{"compound": "CoFeSr6C8", "space_group": "P-1, triclinic", "method": "PBEsol+DMFT", "calculated E_gap [eV]": 0.0}
{"compound": "Os2Sb2TeS", "space_group": "P-1, triclinic", "method": "HSE06", "calculated E_gap [eV]": 1.3}